Al2AuNb (P4/mmm), point defect Al_Nb^×, 32 atoms per supercell, pure elements as reference / GGA-PBEsol / formation energy: 1.78 eV
(100)-oriented perovskite strontium hafnium sulfide surface, slab thickness = 3.5 Å / r²SCAN / surface energy: 1.00 J/m2
AgYBaSSe2 (Cmcm), point defect Bi_Se, substitution level 1/12 / r²SCAN+rVV10 / net magnetic moment of the simulation cell (spin only): 1 μ_B / largest atomic spin magnetic moment: 0.271 μ_B
(100)-oriented VTiGe surface (Pnma), slab thickness = 6.6 Å / r²SCAN (remark: doubtful: the cells may be in different spin or electronic states, so their differences needn't come from the stated change) / average DOS within approximately ±0.2 eV of the Fermi level: 0.730 states/eV per atom
Al3NiPt2Ti3 (P-62m) / OFR2 / volume: 14.9 Å^3/atom
Al2CuIr (Cmme), point defect Ge_Al (14-fold site), substitution level 1/24 / GGA-PBEsol / average DOS within approximately ±0.4 eV of the Fermi level: 0.154 states/eV per atom
Cs3PoSe (P-6), point defect V_Po^× (site 2 of 2), simulation box of 30 atoms / r²SCAN (remark: doubtful: the moment doesn't fit the electron count, so bands are partly filled on this k-mesh) / theoretical widest band gap in the vicinity of the Fermi level: 0.829 eV / theoretical electronic gap between occupied and empty levels: 0.000 eV
Mo3Ir (Pm-3n) / r²SCAN / volume: 15.4 Å^3/atom
NbLaSr2N4 (Pmn2_1), point defect V_Nb^×, simulation box of 32 atoms / HSE06 (remark: doubtful: differences from other cells or methods may come from unequal k-meshes, smearings or other settings) / largest atomic spin magnetic moment: 1.576 μ_B
Sc5As4S (I4/m) / GGA-PBEsol / lowest zone-center optical phonon frequency (negative if imaginary): 109.1 cm-1
(001)-oriented Rh2CrTe4 surface (C2/m), slab thickness = 17.8 Å / HISS / average DOS within approximately ±0.2 eV of the Fermi level: 0.233 states/eV per atom / spin polarisation of the electronic states near the Fermi level: 45.24 % / largest atomic spin magnetic moment: 3.684 μ_B
ordered W0.75Mo0.25S2 (Pm), atomically thin sheet, 2 layers thick / r²SCAN+D3(BJ) (remark: doubtful) / CBM depth below vacuum: 4.13 eV